Simulation summary

Within DFT (LDA), palladium(IV) oxide (PdO$_2$) [R-3m] (same cell size and shape as NiO$_2$) is found to have a computed E$_{gap}$ of 1.4 eV.

K$_2$Li$_2$SnTe$_4$ [C222] was studied in r²SCAN+D3(BJ)-ATM (remark: doubtful), where its static relative permittivity equals 10.

PtTe [R-3m] was studied in optB88-vdW, where its lowest q = 0 optical phonon frequency ν$_{opt}$ (minus sign if imaginary) equals 84.80 cm^-1.

CoWMo6 [C2/m] was studied in DFT-HSE06 (remark: not the ground state), where its ΔH$_f$ equals 0.1 eV per atom.

Within DFT-r2SCAN, CdBi$_2$HfO$_6$ [R3] (same cell size and shape as MgBi$_2$HfO$_6$) is found to have an avg. NN distance r$_{NN}$ of 2.121 Å and a ⟨d$_{NN}$⟩ (Cd site, 6-fold coordination) of 2.259 Å.

Within DFT-PBEsol, La$_2$InGe [P4/mmm] is found to have a ΔH$_f$ of -0.6 eV per atom.

Within MACE-MPA-0 (machine-learned potential), RbVTe$_3$ [C222$_1$] (same cell size and shape as CsVTe$_3$) (remark: doubtful: it relaxed to a cell whose proportions differ from the given one's by over 8%; without LO-TO splitting) is found to have a highest-frequency Γ mode without LO–TO splitting of 238 cm^-1.

Within DFT-PBEsol, Cs$_2$KRbCa$_4$Sb$_4$ [I4mm] ([100] axis strained uniaxially by -1%) (remark: without LO-TO splitting) is found to have a highest-frequency Γ mode without LO–TO splitting of 225 cm^-1.